Sb3As5Se12 [Pm] was studied in r2SCAN+D3(BJ), where its alloy formation enthalpy from the Pnma parent compounds Sb2Se3 and As2Se3 equals 13.35 meV atom⁻¹.